HISS predicts that BaIr2As2 (space group I4/mmm) has a lowest optical phonon frequency at Γ (imaginary shown as negative) of 78.56 cm-1.